{"formula": "a 4-atom Mg cluster on TiN(111), with a full layer of NH in the places of the next N", "case": "lowest heaped or upright form", "xc": "r2SCAN+rVV10", "remark": "an idealized termination", "shortest Mg-Mg distance within the cluster [Å]": 2.93, "shortest distance to a surface N atom [Å]": 2.06, "net Bader charge on the cluster [e]": 3.25, "net Hirshfeld spin moment on the cluster [μB]": 0.6, "adhesion energy against the free cluster frozen in this shape (positive if bound) [eV]": 5.10}